With DD-r2SCAN, we obtain for the (Sn_In–O_i) defect complex in bixbyite In2O3 in #206 (in its lowest form at each charge) (remark: not checked against measurements) a minimum eigenvalue of the elastic dipole tensor P(q = -1), electron chemical potential at the VBM (positive for a defect that expands the host) of 1.5 eV, a middle eigenvalue of the elastic dipole tensor, charge state -1, EF at the valence band maximum (positive for lattice expansion) of 8.0 eV and a highest principal component of the elastic dipole tensor, P_max (charge state -1, Fermi level at the valence band maximum, positive for expansion of the host) of 9.3 eV. Calculations on the (C_Si–Li_i) defect complex in low quartz (SiO2) (in its lowest form at each charge) with hybrid DFT (HSE06) (remark: the supercell may bias an open shell's anisotropy; not checked against measurements) yield a P_min (q = 0), lowest principal value of the elastic dipole tensor Pij (P > 0 for expansion) of -6.2 eV, a middle principal value of the elastic dipole tensor Pij at q = 0 (positive = expands the crystal) of -4.3 eV and an elastic dipole tensor, max. principal value (q = 0, > 0 for expansion) of 10.4 eV. With hybrid DFT (HSE06), we obtain for the (Au_Si–Sn_Si) defect complex in diamond cubic Si in #227 (in its lowest form at each charge) (remark: the spin is unsure) a P_min (q = 0), lowest principal value of the elastic dipole tensor Pij (P > 0 for expansion) of -0.4 eV, a middle principal value of the elastic dipole tensor Pij at q = 0 (positive = expands the crystal) of 8.8 eV and an elastic dipole tensor, max. principal value (q = 0, > 0 for expansion) of 16.9 eV. Calculations on the (Ga_Zr–Nb_Zr) defect complex in baddeleyite (ZrO2) (in its lowest form at each charge) with hybrid DFT (HSE06) (remark: the pair may not be bound; the supercell may bias an open shell's anisotropy; not checked against measurements) yield a minimum eigenvalue of the elastic dipole tensor P(q = -2), electron chemical potential at the VBM (positive for a defect that expands the host) of -9.2 eV, a middle eigenvalue of the elastic dipole tensor, charge state -2, EF at the valence band maximum (positive for lattice expansion) of -3.1 eV and a highest principal component of the elastic dipole tensor, P_max (charge state -2, Fermi level at the valence band maximum, positive for expansion of the host) of 3.4 eV. Calculations on the (F_O–Zr_Hf) defect complex in monoclinic HfO2 (in its lowest form at each charge) with DD-r2SCAN (remark: the supercell may bias an open shell's anisotropy; not checked against measurements) yield a P_min (q = 0), lowest principal value of the elastic dipole tensor Pij (P > 0 for expansion) of -0.6 eV, a middle principal value of the elastic dipole tensor Pij at q = 0 (positive = expands the crystal) of 4.0 eV and an elastic dipole tensor, max. principal value (q = 0, > 0 for expansion) of 8.8 eV. Calculations on F on O's site next to Ge on Y's site in cubic Y2O3 in Ia-3 (in its lowest form at each charge) with hybrid DFT (HSE06) (remark: the supercell may bias an open shell's anisotropy; not checked against measurements) yield a minimum eigenvalue of the elastic dipole tensor P(q = -1), electron chemical potential at the VBM (positive for a defect that expands the host) of 3.2 eV, a middle eigenvalue of the elastic dipole tensor, charge state -1, EF at the valence band maximum (positive for lattice expansion) of 8.7 eV and a highest principal component of the elastic dipole tensor, P_max (charge state -1, Fermi level at the valence band maximum, positive for expansion of the host) of 10.2 eV. With DD-r2SCAN, we obtain for the (Al_Ge–V_O) defect complex in alpha-quartz GeO2 (in its lowest form at each charge) (remark: the pair may not be bound; not checked against measurements) a minimum eigenvalue of the elastic dipole tensor P(q = -1), electron chemical potential at the VBM (positive for a defect that expands the host) of -4.5 eV, a middle eigenvalue of the elastic dipole tensor, charge state -1, EF at the valence band maximum (positive for lattice expansion) of -0.7 eV and a highest principal component of the elastic dipole tensor, P_max (charge state -1, Fermi level at the valence band maximum, positive for expansion of the host) of 2.3 eV. With DFT (r2SCAN), we obtain for the point defect Ag_Ge in diamond-cubic Ge in #227 (in its lowest form at each charge) (remark: the spin is unsure) a minimum eigenvalue of the elastic dipole tensor P(q = +1), electron chemical potential at the VBM (positive for a defect that expands the host) of -1.3 eV, a middle eigenvalue of the elastic dipole tensor, charge state +1, EF at the valence band maximum (positive for lattice expansion) of -1.3 eV and a highest principal component of the elastic dipole tensor, P_max (charge state +1, Fermi level at the valence band maximum, positive for expansion of the host) of 10.1 eV. With hybrid DFT (HSE06), we obtain for a vanadium interstitial in zinc-blende Si0.5Ge0.5 (an ordered alloy, in the lowest form on its migration path) (remark: not checked against measurements) a P_min (q = 0), lowest principal value of the elastic dipole tensor Pij (P > 0 for expansion) of 1.2 eV, a middle principal value of the elastic dipole tensor Pij at q = 0 (positive = expands the crystal) of 1.2 eV and an elastic dipole tensor, max. principal value (q = 0, > 0 for expansion) of 3.3 eV. Calculations on the (V_C–V_Si) defect complex in 4H-SiC in #186 (in its lowest form at each charge) with DFT (r2SCAN) (remark: the spin is unsure; not checked against measurements) yield a P_min (q = 0), lowest principal value of the elastic dipole tensor Pij (P > 0 for expansion) of -4.7 eV, a middle principal value of the elastic dipole tensor Pij at q = 0 (positive = expands the crystal) of -4.4 eV and an elastic dipole tensor, max. principal value (q = 0, > 0 for expansion) of 4.7 eV. With DD-r2SCAN, we obtain for the (Mg_Al–Si_Al) defect complex in theta-Al2O3 (in its lowest form at each charge) (remark: not checked against measurements) a P_min (q = 0), lowest principal value of the elastic dipole tensor Pij (P > 0 for expansion) of 0.4 eV, a middle principal value of the elastic dipole tensor Pij at q = 0 (positive = expands the crystal) of 4.8 eV and an elastic dipole tensor, max. principal value (q = 0, > 0 for expansion) of 5.9 eV. Calculations on Cu on Ga's site next to N on As's site in zinc-blende GaAs in F-43m (in its lowest form at each charge) with hybrid DFT (HSE06) yield a minimum eigenvalue of the elastic dipole tensor P(q = -1), electron chemical potential at the VBM (positive for a defect that expands the host) of -19.9 eV, a middle eigenvalue of the elastic dipole tensor, charge state -1, EF at the valence band maximum (positive for lattice expansion) of -14.4 eV and a highest principal component of the elastic dipole tensor, P_max (charge state -1, Fermi level at the valence band maximum, positive for expansion of the host) of -11.4 eV. Calculations on Be on Al's site next to a vacancy of Al in wurtzite AlN in P63mc (in its lowest form at each charge) with DD-r2SCAN (remark: the spin is unsure; not checked against measurements) yield a P_min (q = 0), lowest principal value of the elastic dipole tensor Pij (P > 0 for expansion) of 1.4 eV, a middle principal value of the elastic dipole tensor Pij at q = 0 (positive = expands the crystal) of 1.5 eV and an elastic dipole tensor, max. principal value (q = 0, > 0 for expansion) of 4.7 eV. Calculations on the (Mg_Ga–Zn_Ga) defect complex in beta-Ga2O3 (in its lowest form at each charge) with hybrid DFT (HSE06) (remark: the spin is unsure; the supercell may bias an open shell's anisotropy; not checked against measurements) yield a P_min (q = 0), lowest principal value of the elastic dipole tensor Pij (P > 0 for expansion) of 3.6 eV, a middle principal value of the elastic dipole tensor Pij at q = 0 (positive = expands the crystal) of 9.5 eV and an elastic dipole tensor, max. principal value (q = 0, > 0 for expansion) of 13.2 eV. With hybrid DFT (HSE06), we obtain for the (Hf_Al–N_O) defect complex in rhombohedral perovskite LaAlO3 (in its lowest form at each charge) (remark: rough, as the host's stress is far from linear; not checked against measurements) a P_min (q = 0), lowest principal value of the elastic dipole tensor Pij (P > 0 for expansion) of 19.5 eV, a middle principal value of the elastic dipole tensor Pij at q = 0 (positive = expands the crystal) of 20.0 eV and an elastic dipole tensor, max. principal value (q = 0, > 0 for expansion) of 28.1 eV. Calculations on the (Al_Sn–Nb_Sn) defect complex in rutile SnO2 (in its lowest form at each charge) with DD-r2SCAN (remark: not checked against measurements) yield a P_min (q = 0), lowest principal value of the elastic dipole tensor Pij (P > 0 for expansion) of -18.8 eV, a middle principal value of the elastic dipole tensor Pij at q = 0 (positive = expands the crystal) of -14.2 eV and an elastic dipole tensor, max. principal value (q = 0, > 0 for expansion) of -9.6 eV. With DD-r2SCAN, we obtain for Sc on Mg's site next to Ti on Mg's site in MgO in Fm-3m (in its lowest form at each charge) (remark: the supercell may bias an open shell's anisotropy; not checked against measurements) a P_min (q = 0), lowest principal value of the elastic dipole tensor Pij (P > 0 for expansion) of 6.1 eV, a middle principal value of the elastic dipole tensor Pij at q = 0 (positive = expands the crystal) of 11.2 eV and an elastic dipole tensor, max. principal value (q = 0, > 0 for expansion) of 13.5 eV. With HSEsol, we obtain for the (La_Zr–Y_Zr) defect complex in tetragonal ZrSiO4 in #141 (in its lowest form at each charge) (remark: the supercell may bias an open shell's anisotropy; not checked against measurements) a minimum eigenvalue of the elastic dipole tensor P(q = +1), electron chemical potential at the VBM (positive for a defect that expands the host) of 32.7 eV, a middle eigenvalue of the elastic dipole tensor, charge state +1, EF at the valence band maximum (positive for lattice expansion) of 38.4 eV and a highest principal component of the elastic dipole tensor, P_max (charge state +1, Fermi level at the valence band maximum, positive for expansion of the host) of 45.1 eV.